DFT results

At the SCAN level, CoV in Pm-3m (remark: doubtful: the average over energy may be far from the value at the Fermi level itself, and can even change the other way) shows a density of states within about 0.2 eV of the Fermi level of 0.467 states/eV per atom.

According to optB88-vdW, C7H3F2N in P21/m (at 1.5 GPa) has a calculated band gap of 3.3 eV.